Simulation summary

Task: estimate the r²SCAN+rVV10 shifted to the HSE06 gap result for C₁₂H₆Br₂Cu₂FeN₈ [No. 15].
Answer: n (λ = 589 nm, E nearly ⊥ bc) 1.98, refractive index at 589 nm at 4° to the c axis 2.17 and real part of the refractive index for E ∥ b at 589 nm 2.40